DFT results

We ran r2SCAN meta-GGA on a dilute Al solute in Sr2Cu2O5 in Pbam (remark: it replaces Cu; with a chemical potential of -0.94 eV for the replaced atom) and found that its ΔH_sol (elemental solute reference) is -7.02 eV.